First-principles data

La3InGa3 (#12) by r2SCAN meta-GGA → nearest neighbours (Ga–Ga) 2.62 Å, nearest neighbours (In–Ga) 2.79 Å, nearest neighbours (La–Ga) 3.20 Å
NaCoPO4 (#14) by r2SCAN+U → gap slope with pressure 45.1 meV/GPa, calculated gap slope with log volume -2.18 eV, calculated least direct gap slope with log volume -2.18 eV, log moment slope with log volume 0.01, hydrostatic bulk modulus 48.4 GPa
C5H4AgN2O6Re (#14) by r2SCAN+rVV10 → hole density of states mass 6.3 m_e, effective density of valence states at 300 K 4e+20 per cm³, distance to the next valence band 0.00 eV
La3Ge4Si2 (#12) by r2SCAN meta-GGA (remark: elastically unstable) → elastic constant (C46) 23.6 GPa
Na2YBiS4 (#10) by r2SCAN meta-GGA → electron mass (along b) 0.23 m_e, electron mass (at 2° from a) 0.47 m_e, electron mass (at 2° from the normal to the ab plane) 3.3 m_e
MgIrB4 (#55) by r2SCAN meta-GGA → energy of formation -0.25 eV per atom
Rb4PdO4 (#12) by r2SCAN meta-GGA → mean Bader basin volume (Rb) 25.6 Å³, mean Bader basin volume (Pd) 17.1 Å³, mean Bader basin volume (O) 17.0 Å³
Rb3VTeSe3 (#160) by r2SCAN meta-GGA → r2SCAN gap without the coupling 1.40 eV